FrAlO2 (#227) by r2SCAN0 → volume 16.9 Å³ per atom
Ti6SiAs (Pm-3) by HSEsol → calculated band gap 0.00 eV
AgBS2 (#15), -3% biaxial strain in the (001) plane by HSE06+D3 → volume 19.0 Å³ per atom
Ga6BAs7 (#160) by r2SCAN → density 5.267 g/cm³, mean distance to the nearest neighbour 2.367 Å, lattice constant a 3.929 Å, lattice constant c 67.49 Å, mean distance from the Ga site to its 4 nearest neighbours 2.429 Å
Zr3TiBi2As2 (#156) by r2SCAN+SOC → density of states within about 0.2 eV of the Fermi level 0.316 states/eV per atom
CoSi (#62) by r2SCAN-L → volume 11.5 Å³ per atom
NiGa2O4 (#164) by vdW-DF2 → density of states within about 0.2 eV of the Fermi level 0.159 states/eV per atom, spin polarisation near the Fermi level 83.39 %, largest spin moment on one atom 1.543 μB
Hf2TaVC4 (#139) by PET-OMat-S (machine-learned potential) → formation energy -0.72 eV per atom